With PBEsol ΔSCF on r2SCAN+rVV10 geometries, we obtain for a C atom (bonded to H and 2 C; one of 5 alike) of intact adsorbed benzaldehyde on surface of dried amorphous SiO2, with exposed Si atoms under strain and 1.4 free OH per square nanometre (adsorbed at an areal density of 0.69/nm²) (remark: its lab check passed, but had no case like this; one small patch, and a learned potential made the glass; the surface is metastable, as it has a lower form; at best metastable, as a reacted form is lower; less sure, as electrons probably drifted into a level that the hole pulls down) a C 1s BE (vs. E_vac of the adsorbate-free surface, one-point calibration to experiment) of 291.21 eV.